MoV2N in P4/nmm, #129 | MN12-L | density of electronic states g(E) within roughly 0.2 eV on either side of the Fermi level: 0.591 states/eV per atom
LaIrBiO6 in P312, #149 | HSE | calculated band gap Eg: 0.00 eV
In2Al4P3As3 in P3m1, #156 | OFR2 | electron effective mass: 0.37 m₀
BaInZnGa2 in F222, #22 | HISS | average volume per atom: 23.7 Å³/atom
Ba2Sr2In3GaAl4 in I4mm, #107 | r²SCAN | ΔHf: -0.42 eV/atom
Cr6AlGaN2 in Fm-3m, #225 | r²SCAN | ΔHf: -0.13 eV/atom
tetradymite-type Bi2Te2Se, -3% uniaxial strain parallel to [1-100] | rVV10 | frequency of the lowest Γ-point optical mode (negative values denote imaginary frequencies): 36.38 cm⁻¹
AuF in I4/mmm, #139 | r2SCAN+rVV10 | density of electronic states g(E) within roughly 0.2 eV on either side of the Fermi level: 0.986 states/eV per atom | average electron speed at the Fermi level: 1.871 10⁵ m/s
Ga3AlP2As2 in Fmm2, #42, under +5.4% shear between [010] and [001] | r²SCAN | static dielectric constant ε0: 11.8
TaAsO5 in P4/nmm | r2SCAN+D3(BJ) | one-third of the trace of the high-frequency dielectric tensor: 3.967 | n∞ (orientational average): 1.992 | birefringence (ne − no): 0.034
Zr2Ti3Ir in R-3m, #166 | rSCAN (remark: doubtful: it includes the strain energy of another functional's geometry) | ΔHf: -0.49 eV/atom
Hg2At3Br in Cm | r2SCAN+D3(BJ) | average volume per atom: 40.2 Å³/atom
ScRuGa5 in P4/mmm, #123 | HSE | frequency of the lowest Γ-point optical mode (negative values denote imaginary frequencies): 93.14 cm⁻¹
PtCo2Al in I-4m2 | EAM (force field) | compression modulus: 176 GPa
Mg3NSb in Pm-3m, #221, at p = 10 GPa | r²SCAN | average volume per atom: 14.9 Å³/atom
CsRbAu2Te2Se4 in C2 | r²SCAN | average volume per atom: 34.3 Å³/atom
Cs3PS4 in I-43m, #217 | GGA-PBEsol | ΔHf: -0.99 eV/atom
Al7Sn3 in C2/m, #12 | GGA-PBEsol | average volume per atom: 19.6 Å³/atom
Ba2La2O2S3 in C2/m, #12 | MACE-MPA-0 (machine-learned potential) (remark: without LO-TO splitting) | highest optical phonon frequency at Γ: 499 cm⁻¹
Cu2IrAg in P4/mmm, #123 | HSE03 | frequency of the lowest Γ-point optical mode (negative values denote imaginary frequencies): 22.92 cm⁻¹
AlTaO4 in I41md, #109 | GGA-PBEsol | ΔHf: -2.96 eV/atom
PtNi3O6 in R3, #146 | HSE | calculated minimum direct band gap: 1.996 eV | maximum local spin moment: 1.722 μB
Nb4TiMo3 in P4/mmm | GGA-PBEsol | compression modulus: 202 GPa
Zr4CdSiC2 in P-6m2, #187 | r²SCAN | density of electronic states g(E) within roughly 0.2 eV on either side of the Fermi level: 0.446 states/eV per atom